{"formula": "LaLuO2S", "sg": "P3m1, trigonal", "case": "-1.5% (0001) biaxial strain", "xc": "DFT-PBE", "volume [Å³ per atom]": 22}
{"formula": "Mn6O", "sg": "P-31m, trigonal", "xc": "WC", "energy of formation [eV per atom]": -0.2}
{"formula": "Cu3Au-type Pt3Sn", "case": "4 GPa", "xc": "DFT-PBEsol", "density of states within about 0.2 eV of the Fermi level [states/eV per atom]": 0.298, "mean Fermi velocity [10⁵ m/s]": 3.051}
{"formula": "quadruple perovskite CaCu3Mn4O12", "sg": "Im-3, cubic", "xc": "WC", "net moment [μB per atom]": 0.5}
{"formula": "TiSiC2", "sg": "P3m1, trigonal", "xc": "SevenNet-l3i5 (machine-learned potential)", "lowest optical phonon at the zone centre (negative if imaginary) [cm⁻¹]": 43.28}
{"formula": "Sn2SSe3", "case": "two-dimensional crystal, keeping the W2SSe3 lattice", "xc": "DFT-r2SCAN", "remark": "doubtful: a control may not isolate what it is meant to, or may not be quite as described", "mean distance to the nearest neighbour [Å]": 2.511, "height between the outermost atoms [Å]": 7.215, "mean distance from the Sn site to its 6 nearest neighbours [Å]": 2.956}
{"formula": "TiSTe", "case": "sheet, +3% biaxial strain in its plane", "xc": "DFT-PBEsol", "remark": "doubtful", "density of states within about 0.2 eV of the Fermi level [states/eV per atom]": 0.336}
{"formula": "GeSn2N4", "sg": "Pm, monoclinic", "xc": "PET-OMAD-S (machine-learned potential)", "volume [Å³ per atom]": 15}
{"formula": "Sr3AlN3", "sg": "P63/m, hexagonal", "xc": "DFT-PBEsol", "volume [Å³ per atom]": 19}
{"formula": "AlB3N4", "sg": "Pmm2", "case": "at 2 GPa", "xc": "HSE06@PBE", "calculated smallest direct gap [eV]": 4.063}
{"formula": "MgSnO2", "sg": "P4mm, tetragonal", "case": "2 GPa", "xc": "r²SCAN+D3(BJ)", "hole mass (harmonic mean over directions) [m_e]": 1.023}
{"formula": "Ba2TiSnO6", "sg": "P4/mmm, tetragonal", "case": "+1.5% axial strain in the [110] direction", "xc": "DFT-PBEsol", "remark": "doubtful", "hole mass (harmonic mean over directions) [m_e]": 1.144}
{"formula": "WS2", "case": "sheet", "xc": "optB86b-vdW", "work function [eV]": 5.8}
{"formula": "CsNdNi4As4", "sg": "C2/m, monoclinic", "xc": "MACE-MPA-0 (machine-learned potential)", "shear modulus (Hill average) [GPa]": 20.17, "Young's modulus (Hill average) [GPa]": 54.03, "Poisson's ratio (Hill average)": 0.339, "longitudinal speed of sound in a polycrystal [km/s]": 3.486, "transverse speed of sound in a polycrystal [km/s]": 1.718, "elastic Debye temperature [K]": 212.6}
{"formula": "CrVO3", "sg": "R3, rhombohedral", "xc": "DFT-PBE", "energy of formation [eV per atom]": -2.1}
{"formula": "CsKH6GeO6", "sg": "R3, rhombohedral", "xc": "DFT-PBE", "mean electron mass [electron masses]": 0.43}
{"formula": "Ga4N3P", "sg": "Amm2, orthorhombic", "xc": "PET-OMat-S (machine-learned potential)", "energy of formation [eV per atom]": -0.3}
{"formula": "In6PAs4Sb", "sg": "R3, rhombohedral", "xc": "DFT (LDA)", "remark": "doubtful: it includes the strain energy of another functional's geometry", "energy of formation [eV per atom]": -0.2}
{"formula": "CuPt-ordered InGaSb2", "xc": "DFT-PBE", "bulk modulus [GPa]": 40}
{"formula": "Pb2ZrSnO6", "sg": "P4/mmm, tetragonal", "case": "4 GPa", "xc": "DFT-r2SCAN", "mean electron mass [electron masses]": 0.29}
{"formula": "Y2FeAl3", "sg": "R-3m", "xc": "DFT-PBE", "energy of formation [eV per atom]": -0.4}
{"formula": "AgFeC2O6", "sg": "R-3", "xc": "PET-OMat-S (machine-learned potential)", "remark": "not the ground state", "bulk modulus [GPa]": 78}
{"formula": "NbMnFe4", "sg": "P-6m2", "xc": "PET-OMat-S (machine-learned potential)", "shear modulus (Hill average) [GPa]": 62.18, "Young's modulus (Hill average) [GPa]": 156.1, "elastic constant C11 [GPa]": 195.6, "elastic constant C12 [GPa]": 56.05, "elastic constant C13 [GPa]": 57.79, "elastic constant C33 [GPa]": 224.0}
{"formula": "NaMnAs", "sg": "P4/nmm", "case": "+1.2% biaxial strain in the (110) plane", "xc": "DFT-PBEsol", "remark": "doubtful: the gap is so narrow that the bands may be inverted", "mean electron mass [electron masses]": 1.87}
{"formula": "SrNbO3", "sg": "P4/mbm, tetragonal", "xc": "DFT-PBE", "energy of formation [eV per atom]": -3.0}
{"formula": "PtPdTe2Se2", "sg": "P3m1, trigonal", "xc": "PET-MAD-S 1.6 (machine-learned potential)", "energy of formation [eV per atom]": -0.4}
{"formula": "Au2AgIn3Sn6", "sg": "Cm, monoclinic", "xc": "MACE-MPA-0 (machine-learned potential)", "volume [Å³ per atom]": 25}
{"formula": "NaMnO2", "sg": "P-1, triclinic", "xc": "PW91", "remark": "doubtful", "hole mass (harmonic mean over directions) [m_e]": 2.486}
{"formula": "Nb7V", "sg": "P2/m, monoclinic", "xc": "PET-OMAD-S (machine-learned potential)", "remark": "without LO-TO splitting", "top optical phonon [cm⁻¹]": 198}
{"formula": "Al3As2Sb", "sg": "P3m1, trigonal", "xc": "DFT (LDA)", "calculated smallest direct gap [eV]": 0.423}
{"formula": "SnO", "sg": "Cmc21, orthorhombic", "case": "2 GPa", "xc": "HSE06@PBE", "calculated band gap [eV]": 1.8, "experimental value": "SnO (P4/nmm) at ambient pressure: band gap 0.7 eV (indirect, approximate)"}
{"formula": "SnSi5C6", "sg": "P3m1, trigonal", "xc": "MACE-MPA-0 (machine-learned potential)", "bulk modulus [GPa]": 196}